DFT results

According to r²SCAN, an O atom (bonded to 3 In and 1 Ga; 2.70 Å from the defect) at an O vacancy (charge +2; the missing O was bonded to 1 In, 1 Ga and 2 Zn; nearest metals Zn at 2.1 Å, In at 2.2 Å, Zn at 2.3 Å, Ga at 2.6 Å and Ga at 3.6 Å) in amorphous InGaZnO4 (cooled at 3 K/ps) (remark: such values missed their lab check; a learned potential made the glass; includes a lasting rearrangement of the glass) has a quadrupole coupling C_Q of ¹⁷O of -3.57 MHz and a field-gradient asymmetry η of 0.69.